First-principles data

| Compound | System | Theory | Isotropic ¹³C hyperfine coupling a [MHz] | Axial ¹³C hyperfine coupling b (A∥ = a + 2b) [MHz] | Net spin on the atom (in its Voronoi cell) [electrons] |
|---|---|---|---|---|---|
| beta-silicon carbide | Au substitutional on Si, 3C polytype, charge +2, spin 1/2, about C3v symmetry, nucleus: C with 4 Si at 1.87 to 1.89 Å, 2.93 Å from the atom with the most spin, mean of 3 alike | PBEsol on HSE06 geometries | 9.01 | 4.08 | 0.037 |